We ran DFT-LDA on orthorhombic AsIn2P(100) surface [Pmn2_1] (6.3 Å thick film) and found that its E_vac − E_VBM is 5.20 eV.
We ran HSE on substitutional antimony on the chromium site in tetragonal BCr2 (substitution level 1/16) and found that its DOS within ~0.4 eV of E_F is 0.427 states/eV per atom.
We ran LDA+SOC on a substitutional cobalt impurity in gamma-Fe (12.5% Co-doped) and found that its DOS within ~0.4 eV of E_F is 2.043 states/eV per atom, its total magnetization of the cell is 13.22 μB, its maximum site-projected spin moment is 1.753 μB and its maximum absolute local orbital moment is 0.077 μB.
We ran DFT-LDA on N substituting for O (site 2 of 3) in CsTaP2O8 [C2/m] (1 in 24) and found that its total magnetization of the cell is 1 μB and its maximum site-projected spin moment is 0.833 μB.
We ran PBEsol+DMFT on cubic CoMnRuSi [F-43m] and found that its largest persistent d-electron local moment in the paramagnet is 3.297 μB and its largest instantaneous d-shell magnetic moment is 3.506 μB.
We ran HSE on a (001) film of CaLaSi2 (about 13 Å thick (on the ordered crystal's own axes), with Ge for the outermost Si) and found that its DOS within ~0.2 eV of E_F is 0.366 states/eV per atom.
When a thin (11-20)-oriented layer of Al5Co2NiRu2 (thickness: approx. 8 Å, indexing: ordered cell) is calculated with HSE, the DOS within ~0.2 eV of E_F is 0.351 states/eV per atom.
We ran HSE on the (010) surface of In4AlP2Sb3 [Cm] (4.4 Å film) and found that its conduction band minimum below the vacuum level is 3.45 eV.